Computed values

wurtzite GaN in P63mc, Li on Ga's site next to interstitial F, charge -2, spin 1/2, about Cs symmetry, nucleus: Ga with 4 N at 1.95 to 1.97 Å, 2.66 Å from the atom with the most spin
functional: HSE06
remark: the isotropic part lacks core polarization
⁶⁹Ga isotropic hyperfine coupling: -31.6 MHz
⁶⁹Ga anisotropic hyperfine parameter b (A∥ = a + 2b): 0.87 MHz